Compound, System, Functional, Remark, Result
Si2Cl6(ads) → 2 SiCl3(ads) on NiSi(111) with Ni/Si termination, -, RPBE//rev-vdW-DF2, "only an estimate, as no saddle converged; the reactant is unbound in this method, so this means little", activation barrier from the adsorbed reactant 1.16 eV
reaction MoH* → Mo* + H* on Mo/N-terminated β-Mo2N(001), -, r2SCAN+rVV10//rev-vdW-DF2, the same calculation in rev-vdW-DF2 missed its lab check, activation barrier from the adsorbed reactant 0.40 eV
the reaction cyclo[CCH2CH2CHCHCH2CH2CH]* → cyclo[CCH2CH2CHCHCHCH2CH]* + H* on Al-terminated θ-CuAl2(001), -, RPBE//rev-vdW-DF2, -, activation barrier from the adsorbed reactant 1.35 eV
the reaction Ir(CH2CHCH2)(CO)3* → Ir(CH2CHCH2)(CO)2* + CO* on Si-terminated IrSi(011) (axes b < a < c), -, RPBE//rev-vdW-DF2, the top lies below the separated reactants or products, activation barrier from the adsorbed reactant -0.14 eV; energy of the transition state relative to the gas-phase reactant -1.17 eV
"1,3-CHD_ads → cyclo[CH2CHCHCHCHCH]_ads + H_ads on the (211) facet of Rh", "chd: 1,3-cyclohexadiene", rev-vdW-DF2, this method missed its lab check, activation barrier from the adsorbed reactant 0.42 eV; energy of the transition state relative to the gas-phase reactant -2.52 eV
surface reaction IrCl_ad → Ir_ad + Cl_ad on I/Ir(111) (I precoverage 5.8 atoms nm⁻²), 1.03 nm² surface supercell, optB88-vdW//rev-vdW-DF2, the same calculation in rev-vdW-DF2 missed its lab check on clean surfaces' barriers, "activation barrier from the adsorbed reactant 0.41 eV; reverse activation barrier from the separately adsorbed products 0.74 eV; energy of the transition state less that on the clean surface, both relative to the gas -0.40 eV"
hydrogen loss from adsorbed CHCHC (CHCHC* → CCHC* + H*) on the Si/Ti-terminated C54-TiSi2(131) slab with bulk axes a < b < c, -, rev-vdW-DF2, this method missed its lab check, activation barrier from the adsorbed reactant 0.92 eV
RuO3(a) → RuO2(a) + O(a) on the Ru(0001) surface with a preadsorbed carbon density of 3.9 atoms/nm², 1.02 nm² surface supercell, r2SCAN+rVV10//rev-vdW-DF2, "the same calculation in rev-vdW-DF2 missed its lab check on clean surfaces' barriers; the layer rearranges into a higher form than its reference, and a lower one may exist; an adsorbed state may be short-lived; the search may have missed a lower arrangement of the layer", activation barrier from the adsorbed reactant 0.25 eV
"H atom transfer from adsorbed CH3CH2CH2 to the Si-terminated NiSi2(111) surface, leaving CH3CH2CH*", -, rev-vdW-DF2, this method missed its lab check, activation barrier from the adsorbed reactant 1.76 eV
BNB(ads) → BN(ads) + B(ads) on the Mo(321) surface, -, RPBE//rev-vdW-DF2, "a lower path, on which other bonds change too, may exist", activation barrier from the adsorbed reactant 0.51 eV
elementary step CH3CH(CH3)NCCH2* → CH3CH(CH3)N* + CH2C* on NiAl(110) with mixed Al/Ni termination, -, r2SCAN+rVV10//rev-vdW-DF2, the same calculation in rev-vdW-DF2 missed its lab check, activation barrier from the adsorbed reactant 1.01 eV; energy of the transition state relative to the gas-phase reactant -1.12 eV
elementary step Ti(NH)Cl* → TiCl* + NH* on TiN(100) with mixed N/Ti termination, -, RPBE//rev-vdW-DF2, the saddle has no imaginary mode on a rigid slab, activation barrier from the adsorbed reactant 2.48 eV